Simulation summary

zirconium vanadium boride (ZrV2B2) in I4/mmm, #139
functional: PBEsol
bulk modulus K: 223 GPa

calcium magnesium phosphide (CaMgP) in I4/mmm, #139
functional: MACE-MPA-0 (machine-learned potential)
bulk modulus K: 52 GPa

calcium tin selenide (CaSnSe2) in P4/mmm, #123
functional: PBEsol+D3(BJ)
bulk modulus K: 59 GPa

PbN3Br in Pnma, #62
functional: PET-MAD-S 1.6 (machine-learned potential)
bulk modulus K: 30 GPa

HfCo2Ga in P63/mmc
functional: MACE-MPA-0 (machine-learned potential)
bulk modulus K: 165 GPa

LiAg3Cu2P2S8 in C2, #5
functional: PET-OMat-S+D3(BJ) (machine-learned potential)
bulk modulus K: 63 GPa

Cs2Sr2PAs in P4mm, #99
functional: PBEsol
bulk modulus K: 20 GPa

RuCoCuAl in F-43m
functional: PBEsol
bulk modulus K: 202 GPa